Simulation summary

Formula; Case; Functional; Shortest bond from adsorbate Pt to surface Pt [Å]; Shortest bond from adsorbate C to surface Pt [Å]; Longest C-C bond length within the adsorbate [Å]; Longest Pt-O bond length within the adsorbate [Å]; Longest C-O bond length within the adsorbate [Å]
Pt(CH3C(O)CHC(CH2)O)(acac) adsorbed on Pt(111); acac: acetylacetonate; rev-vdW-DF2; 2.79; 2.10; 1.52; 2.01; 1.33